{"compound": "Ge self-diffusion along the Σ9 (221)[1-10] symmetric tilt grain boundary in diamond-cubic Ge", "system": "charge 0", "method": "r2SCAN meta-GGA", "remark": "not checked against measurements", "Ge vacancy formation energy [eV]": 2.90, "formation energy E_f of the Ge self-interstitial defect [eV]": 2.83}